Computed values

r2SCAN+D3(BJ) gives In<sub>2</sub>Al<sub>5</sub>PAs<sub>6</sub> (space group #8) (remark: doubtful: it includes the strain energy of another functional's geometry) a heat of formation of -0.54 eV per atom. SevenNet-0 (machine-learned potential) gives TiCo<sub>4</sub>Al<sub>8</sub> (space group #139) a heat of formation of -0.54 eV per atom. PET-OMAD-S (machine-learned potential) gives Ti<sub>4</sub>V<sub>3</sub>N<sub>7</sub> (space group #12) a Voigt–Reuss–Hill shear modulus of 144.6 GPa, a VRH Young's modulus of 368.6 GPa, a Hill-averaged Poisson ratio of 0.275, a v<sub>L</sub> (polycrystal) of 8.907 km s⁻¹, a polycrystalline transverse sound velocity of 4.962 km s⁻¹ and a Debye characteristic temperature from elastic data of 792.7 K. MACE-MPA-0 (machine-learned potential) predicts that Au<sub>7</sub>Zn (space group #10) (-1.5% strain applied along the [010] axis) has an elastic strain energy of 0.502 meV atom⁻¹ and a σ<sub>uniaxial</sub> (tensile > 0) of -0.635 GPa.